DFT results

r2SCAN meta-GGA gives trigonal Ni₂AgSe₃ in #164 a solar absorptance αs (opaque) of 49 %, a T_vis of a 10 nm film of 24 %, an energy width ΔE of the hyperbolic window of 0.00 eV and an average interband dielectric loss factor ε″ over the 800–2500 nm band of 22.
r2SCAN meta-GGA gives Y2PdAs2 in P63mc a solar absorptance αs (opaque) of 55 %, a T_vis of a 10 nm film of 35 %, an energy width ΔE of the hyperbolic window of 0.00 eV and an average interband dielectric loss factor ε″ over the 800–2500 nm band of 8.5.